Computed values

We ran LDA on the (11-20) surface of InAl3PAs3 (space group P3m1) (4.0 Å film) and found that its IP is 5.75 eV.